DFT results

[RPBE//rev-vdW-DF2] reaction star-C4* → CCC* + C* on Si-terminated tetragonal MoSi2(112), star-C4: three bare carbon atoms around a fourth (remark: the surface itself rearranges): activation energy from the adsorbed reactant = 0.82 eV